Computed values

MoOBr* → MoO* + Br* on the Si-terminated tetragonal MoSi2(112) surface by rev-vdW-DF2 -> Mo–Br distance in the transition state, breaking bond 3.22 angstrom, magnitude of the imaginary vibrational wavenumber at the saddle point, slab kept rigid 75 cm^-1, net Bader charge of the adsorbate at the transition state -1.20 e, ΔZPE‡ (forward) -0.02 eV